HISS run on tetragonal ZrPt5Sb (zirconium platinum antimonide) in P4/mmm, No. 123 finished: DOS within ~0.4 eV of EF = 0.342 states/eV per atom
DFT (PBEsol) run on chalcopyrite copper gallium sulfide finished: heat of formation = -0.62 eV/atom